Calculations on the reaction O-H* + Hf(NMe2)4 → O-Hf(NMe2)3* + HNMe2 (Hf(NMe2)4 = tetrakis(dimethylamido)hafnium) at a full inhibitor layer of acetic acid (bound by AcOH + OH* → C2H3O2* + H2O; 3.4 per nm²), less one molecule per cell, on amorphous WO3 with 4.1 × 10¹⁴ OH/cm² (model of W native oxide) (1.46 nm² periodic slab model) with rev-vdW-DF2//r2SCAN+rVV10 (remark: not checked against measurements; may be too low, as electrons probably enter the slab's coarsely sampled conduction band; one patch of a glass that a learned potential made) yield a ΔEr for forming the adsorbed products from the non-interacting reactants of -1.50 eV.
With r2SCAN ΔSCF on r2SCAN+rVV10 geometries, we obtain for an Al atom (in C3H7AlO; bonded to O, and to 3 O of the surface) of the adsorbed product of the step O-H* + O-AlMe(OiPr)* → (O)2Al(OiPr)* + CH4 (earlier: AlMe2(OiPr) monomer binds at O-H and loses Me as CH4) on hydroxylated α-Al2O3 (0001) facet with bridge-bonded OH at a surface concentration of 15.3/nm² (coverage 0.73 × 10¹⁴ cm⁻²) (remark: its lab check passed, but had no case like this; the product may have lower forms) an Al 2p3/2 CLS relative to the substrate component of 0.13 eV, an Al 2p3/2 CLS in the initial-state approximation, relative to the substrate peak of -0.29 eV and a final-state contribution to the Al 2p3/2 core-level shift relative to the substrate peak of 0.42 eV.
With rev-vdW-DF2, we obtain for the reaction Hhfac* → hfac* + H* on Cu(111) (Hhfac: hexafluoroacetylacetone (enol), hfac: hexafluoroacetylacetonate) (remark: this method missed its lab check) an ETS − EIS, with the adsorbed reactant as initial state of 0.78 eV and a transition-state level on the energy profile, with the gas-phase reactant as zero of 0.31 eV.
Calculations on TiCpCl3 adsorbed on Si-terminated C54-TiSi2(111) precovered with 7.3 CH3 per nm² (periodic surface cell of 1.36 square nanometres) with rev-vdW-DF2 (remark: the surface itself rearranges; the layer rearranges into a lower form than its reference; may include a further rebuilding of the surface) yield a net Bader charge of the adsorbate of -0.22 e, a ΔWF on adsorption of 0.13 eV and a highest-frequency harmonic mode of the adsorbate of 3167 cm⁻¹.
Calculations on a Zn atom (with a share of the trapped electrons; neighbours O at 1.95, 2.04 and 2.04 Å; nearest metal Ga at 2.55 Å; 1.67 Å from the defect) at an O vacancy (charge 0; the missing O was bonded to 1 Ga and 2 Zn; nearest metals Ga at 1.5 Å, Zn at 1.7 Å, Zn at 2.8 Å, In at 3.1 Å and Ga at 3.6 Å) in reduced-density amorphous InGaZnO4 (ρ = 4.75 g cm⁻³) with r2SCAN (remark: such values missed their lab check; a learned potential made the glass; the sign means little, as η is near 1) yield a QCC C_Q for Zn-67 of -19.2 MHz and an EFG asymmetry parameter η of 0.94.
Calculations on the (301)[010] symmetric tilt GB in C11b-structure MoSi2 with PBEsol + Landauer transport (remark: the same calculation in r2SCAN missed its lab check on pure metals' clean boundaries; sensitive to the cell, as the crystal has few channels; may not be converged) yield a RA product of 11.8 fΩ m², a 1 − T̄ (T̄ = mean electron transmission probability) of 59.5 % and a specific Landauer conductance (per unit area) of 0.05039 ×10¹⁵ S/m².
With HSE06 (relaxed in HSE06), we obtain for a-In-Ga-O (In:Ga = 1:1) containing an Cl_i defect (position occupied in the -1 charge state by chloride, with bond distances of 2.24 Å (Ga–Cl) and 2.49 Å (In–Cl), εF at the CBM, Cl chemical potential taken from ½Cl2) (remark: a learned potential made the glass; not checked against measurements; one site in one model) a formation energy in charge state -1 of -0.36 eV.
With r2SCAN+rVV10, we obtain for the reaction [CHO2]* + MoCl5 → Cl* + [CHO2]MoCl4* at a full inhibitor layer of HCOOH (bound by HCOOH → CHO2* + ½ H2; 7.4 per nm²) on bare W(110) slab (1.48 nm² periodic slab model) an interatomic distance between the reacting molybdenum and oxygen atoms at the transition state of 2.67 Å, an interatomic distance between the reacting molybdenum and chlorine atoms at the transition state of 2.31 Å, an interatomic distance between the reacting chlorine and tungsten atoms at the transition state of 5.42 Å and an interatomic distance between the reacting oxygen and tungsten atoms at the transition state of 3.23 Å.